First-principles data

AlGaN$_{2}$ (P4/mmm, No. 123), at 3 GPa by HSE06 (remark: without LO-TO splitting) → maximum zone-center phonon frequency (no LO-TO splitting) 690 1/cm